Computed values

crystal; symmetry; case; method; remark; E(ε) − E(0) [meV atom⁻¹]
GeSi3C3Sn; P3m1, no. 156; (0001) plane strained biaxially by +1.5%; PBEsol; doubtful; 4.908